{"formula": "rhombohedral Na3AlF6 (sodium hexafluoroaluminate)", "sg": "R-3, no. 148", "case": "no spin", "xc": "DFT (r2SCAN)", "mass density [g cm⁻³]": 2.95, "atomisation energy per atom [eV atom⁻¹]": 4.60, "experimental value": "Na3AlF6 (cryolite, monoclinic, P21/c): density 2.9 g/cm³"}
{"formula": "tetragonal Be(NO3)2", "sg": "I-42d, no. 122", "xc": "optB86b-vdW", "mass density [g cm⁻³]": 1.18, "formation energy with respect to competing phases [meV/atom]": 29}
{"formula": "Rb3PdH3", "sg": "P4/mmm", "xc": "r2SCAN+rVV10", "cell volume per atom [A^3/atom]": 23.9}
{"formula": "Li3Be2Si2", "sg": "R-3m", "xc": "DFT (r2SCAN)", "E_form [eV atom⁻¹]": -0.10}
{"formula": "hexagonal RhSeCl", "sg": "P6_3mc, no. 186", "xc": "r2SCAN+rVV10", "total magnetic moment per atom [Bohr magnetons per atom]": 0.00}
{"formula": "monoclinic NiCr2S4", "sg": "C2/m, no. 12", "xc": "DFT (r2SCAN)", "cell volume per atom [A^3/atom]": 16.3}
{"formula": "cubic La2RuH6", "sg": "Fm-3m, no. 225", "xc": "DFT (r2SCAN)", "E_form [eV atom⁻¹]": -0.60}
{"formula": "ThTaN3", "sg": "Pm-3m", "xc": "DFT (r2SCAN)", "ε_∞": 16.58, "lowest optical phonon frequency ω_opt(Γ) [cm^-1]": -326, "max. Gamma-point phonon frequency (incl. LO/TO splitting) [cm^-1]": 813}
{"formula": "antiperovskite SrPt3P", "xc": "DFT (r2SCAN)", "solar-weighted absorptance of a planar surface [%]": 45, "Q_LSP (−ε′/ε″) at 532 nm": 0.13, "reflectivity R(λ = 532 nm) [%]": 57, "visible light transmittance of a film 10 nm thick [%]": 21, "absolute reflectance anisotropy between polarizations at 532 nm [points]": 8}
{"formula": "CrSi2-type HfSn2", "xc": "DFT (r2SCAN)", "E_form [eV atom⁻¹]": -0.26}
{"formula": "CaC2-type yttrium dicarbide", "xc": "isotropic Eliashberg theory in PBEsol", "isotropic Migdal–Eliashberg critical temperature [K]": 2.6, "experimental value": "superconducting temperature 3.75 K (tetragonal)"}
{"formula": "PdPtSeBr2", "sg": "Cm", "xc": "r2SCAN+rVV10", "mass density [g cm⁻³]": 7.42, "formation energy with respect to competing phases [meV/atom]": 34, "atomisation energy per atom [eV atom⁻¹]": 3.61}
{"formula": "TlLaTe2", "sg": "R-3m", "xc": "r2SCAN+rVV10", "mass density [g cm⁻³]": 6.65, "formation energy with respect to competing phases [meV/atom]": -2, "atomisation energy per atom [eV atom⁻¹]": 4.22}
{"formula": "rhombohedral CaC6", "sg": "R-3m, no. 166", "xc": "PBEsol, quasi-harmonic to first order", "PBEsol coefficient of linear thermal expansion (CLTE) at room temperature, averaged over the three axes [10⁻⁶/K]": 6.2, "mean linear CTE (300–1000 K, PBEsol) [10⁻⁶/K]": 7.8, "mode-averaged Grüneisen parameter at room temperature calculated with the PBEsol functional": 1.02}
{"formula": "VIr2B2", "sg": "Cc", "xc": "DFT (r2SCAN)", "rms Fermi velocity [10⁵ m/s]": 1.75}
{"formula": "monoclinic KTaSeF4", "sg": "Cc, no. 9", "xc": "r2SCAN+rVV10", "cell volume per atom [A^3/atom]": 20.1}